First-principles data

clean Mo(110), reaction [C4H10N]* + MoCl5 → Cl* + [C4H10N]MoCl4 at a full inhibitor layer of butylamine (bound by BuNH2 → C4H10N* + ½ H2; 5.9 per nm²), A = 1.54 nm² per cell by rev-vdW-DF2//r2SCAN+rVV10 (remark: not checked against measurements) → reaction energy from the separated reactants to the adsorbed products -0.87 eV, overall reaction energy, separated reactants to separated products 0.00 eV
methylated amorphous SiO2 with 2.8 × 10¹⁴ Si-CH3/cm² and 1.4 × 10¹⁴ OH/cm² (SiOCH model), reaction O-H* + Ru(cymene)(chd) → O-Ru(cymene)(chd·H)* (Ru(cymene)(chd) = (1,3-cyclohexadiene)(p-cymene)ruthenium) at a full inhibitor layer of bis(dimethylamino)dimethylsilane (bound by SiMe2(NMe2)2 + H* → SiC4H12N* + C2H7N; 0.7 per nm²), A = 1.45 nm² per cell by rev-vdW-DF2//r2SCAN+rVV10 (remark: not checked against measurements; one patch of a glass that a learned potential made; the slab may have a lower form) → reaction energy from the separated reactants to the adsorbed products -0.30 eV
the reaction Al(N(CH3)2)2I* → Al(N(CH3)2)2* + I* on Al-terminated θ-CuAl2(001) by RPBE//rev-vdW-DF2 (remark: this method puts whole depositions too far uphill) → ΔEr (each adsorbed species calculated separately) 0.22 eV
the reaction WO(OH)* → WO* + OH* on Si-terminated tetragonal WSi2(112) by optB88-vdW//rev-vdW-DF2 (remark: this method puts whole depositions too far uphill) → ΔEr (each adsorbed species calculated separately) -0.26 eV
bare Ru(0001), reaction HfCl4 → HfCl3* + Cl* at a full inhibitor layer of isopropanol (bound by iPrOH → C3H7O* + ½ H2; 3.8 per nm²), less one molecule per cell,, 1.57 nm² cell by rev-vdW-DF2//r2SCAN+rVV10 (remark: not checked against measurements; the inhibitors move aside, over an unknown barrier) → reaction energy from the separated reactants to the adsorbed products -1.80 eV
bare W(110), reaction RuCpEt(CO)2 → Ru(C5H5)Et(CO)* + CO* (RuCpEt(CO)2 = dicarbonyl(cyclopentadienyl)(ethyl)ruthenium), 1.13 nm² cell by rev-vdW-DF2//r2SCAN+rVV10 (remark: not checked against measurements) → reaction energy from the separated reactants to the adsorbed products -4.41 eV
HfO2 in the amorphous state, reaction Hf-O + HF → Hf-F + H-O of one molecule with one Hf-O bond, attack at Hf 7-fold coordinated by O, leaving O 2-fold coordinated by Hf with a 113° bond angle, one 1.92 Å bond chosen for low TS and product energies by PBE0-D3(BJ) on r2SCAN+rVV10 geometries (remark: the same calculation in r2SCAN+rVV10 missed its lab check on reaction energies; a learned potential made the glass; other bonds change too; the search is unsure in glasses with a metal; the molecule falls apart with no barrier; the attacked bond doesn't fully break) → E(product) − E(empty glass) − E(free molecule) -1.54 eV
surface reaction AlH2(CH2CHCH2)_ads → AlH2_ads + CH2CHCH2_ads at the Al/Ni-terminated (110) surface of NiAl by rev-vdW-DF2 (remark: this method puts whole depositions too far uphill) → ΔEr (each adsorbed species calculated separately) 0.28 eV
otherwise H-covered Si(110), reaction Si2H5* + H* → SiH2* + SiH4(g) (elimination from an adsorbed fragment; the group's SiH3 leaves with the other site's H, and its Si atom bonds to that site) at two bonded surface atoms (Ge-Si2H5 and Ge-H), 1.25 nm² cell by HSE06-D3(BJ)//r2SCAN+rVV10 with a CCSD(T) cluster correction (remark: not checked against measurements) → energy of reaction including desorption of the gaseous product 1.61 eV, reaction energy (to the adsorbed products, before desorption) 1.40 eV, energy change on desorption of the product molecule (adsorbed → gas) 0.21 eV
TiSi2(131) surface step SiCl2I2(ad) → SiCl2I(ad) + I(ad) (Strukturbericht C54, Si/Ti-terminated, cell edges a < b < c) by r2SCAN+rVV10//rev-vdW-DF2 (remark: not checked against measurements; an adsorbate has partly split) → ΔEr (each adsorbed species calculated separately) -1.37 eV
reaction Si2* → 2 Si* on Al-terminated γ-TiAl(110) by rev-vdW-DF2 (remark: not checked against measurements) → ΔEr (each adsorbed species calculated separately) 0.51 eV
clean TiN(100), reaction [C2H6N]* + Ru(tmm)(CO)3 → [C2H6N]Ru(tmm)(CO)2* + CO (Ru(tmm)(CO)3 = tricarbonyl(trimethylenemethane)ruthenium) at a full inhibitor layer of bis(dimethylamino)dimethylsilane (bound by SiMe2(NMe2)2 → SiC4H12N* + C2H6N*; 1.1 per nm²), A = 1.78 nm² per cell by rev-vdW-DF2//r2SCAN+rVV10 (remark: not checked against measurements; its electronic state is in doubt; other bonds change too) → reaction energy from the separated reactants to the adsorbed products 0.83 eV, overall reaction energy, separated reactants to separated products 1.73 eV